DFT results

r2SCAN+rVV10//rev-vdW-DF2 predicts that the elementary step Si(CH₃)₂* + * → SiCH₃* + CH₃* on Mo(110) (remark: the same calculation in rev-vdW-DF2 missed its lab check) has an intrinsic activation energy of the surface step, from the adsorbed reactant of 0.22 eV.

rev-vdW-DF2 gives the reaction SiH(CH3)3* → SiH(CH3)2* + CH3* on Ru(0001) precovered with 11.8 Si per nm² (1.02 nm² cell) (remark: this method missed its lab check on clean surfaces' barriers; the surface itself rearranges; the layer rearranges into a lower form than its reference; the barrier may be too high, as the path starts above the reactants' lowest state; counts from the reactant's rearranged layer; the top may be too high, as its layer is in a higher form than the reactant's) an intrinsic activation energy of the surface step, from the adsorbed reactant of 1.35 eV.